DFT results

WSi2C3 [P3m1, trigonal] / DFT (PBE) / V/N 11.4 A^3/atom
FeB-type YPt / r2SCAN meta-GGA / longest center-to-vertex distance in the Pt coordination polyhedron 3.029 Å
ordered Sn0.2Ge0.8Se [Cm, monoclinic] / MACE-MPA-0 (machine-learned potential) / G_VRH 13.57 GPa / VRH Young's modulus 35.68 GPa / Poisson's ratio from the Hill-averaged bulk and shear moduli 0.315 / polycrystalline P-wave velocity 3.038 km/s / polycrystalline shear wave velocity 1.580 km/s / θ_D from the mean sound velocity 181.1 K
Cs2ZrPCl [P-6m2, hexagonal] / PET-OMat-S (machine-learned potential) / V/N 40.6 A^3/atom